compound	symmetry	theory	static dielectric constant
Rb3KS2	P-4m2	DFT-PBEsol	6